Simulation summary

Within PBEsol, the (311) surface of Bi2GeO5 (Cmc21) is found to have a surface energy of 0.7 J/m².
The (001) surface of caesium tungstate (Pnma) was studied in r2SCAN, where its surface energy equals 0.2 J/m².
The (10-10) surface of Hf7PtBa8O24 (P-3m1) was studied in r2SCAN+rVV10, where its surface energy equals 1.5 J/m².
The (0001) surface of AuAg4Sr (P-6m2) was studied in r2SCAN, where its surface energy equals 0.9 J/m².
The (001) surface of LaSiN2H (Pca21) was studied in PBEsol (remark: may be polar), where its surface energy equals 1.5 J/m².
Within r2SCAN, the (20-21) surface of 2H-metallic silver is found to have a surface energy of 1.0 J/m². As measured, Ag (Fm-3m) has a mean surface energy of 1.14 J/m².
The (11-20) surface of GaBiO3 (R3c) was studied in r2SCAN, where its surface energy equals 1.1 J/m².
Within r2SCAN, the (001) surface of Ga3AlP4 (I-42m) is found to have a surface energy of 1.2 J/m².
The (103) surface of Au3Zn2CuSi2Te8 (P-4) was studied in r2SCAN, where its surface energy equals 0.3 J/m².
The (102) surface of Pt8Y8O27 (P-4m2) was studied in r2SCAN, where its surface energy equals 1.4 J/m².
The (20-1) surface of ordered ZnI1.5Cl1.5 (C2) was studied in r2SCAN, where its surface energy equals 0.2 J/m².
The (100) surface of GeSiB5 (Cm) was studied in r2SCAN+rVV10 (remark: may be polar), where its surface energy equals 2.4 J/m².